Computed values

rhombohedral RbPbCl3 (R-3) by DFT-PBEsol → mean electron mass 0.81 m_e
rhombohedral LaCrO3, (10-10) plane strained biaxially by +3%, remaining dimensions unchanged by mBJ → hole mass (harmonic mean over directions) 5.162 m_e, largest spin moment on one atom 2.661 μB; vs measured: unstrained LaCrO3 (Pnma): ordered moment 2.45 μB (for Cr, 4.2 K)